MoN (molybdenum mononitride) in Pnma, cadmium diffusion by exchange with a vacancy, substituting for Mo, with an Mo vacancy partner, cell setting b < c < a | optB86b-vdW on r2SCAN geometries (remark: the same calculation in r2SCAN missed its lab check; the perfect host can distort, which makes this less sure; a structure wasn't relaxed in its final electronic state) | activation energy of diffusion at a fixed vacancy concentration: 2.61 eV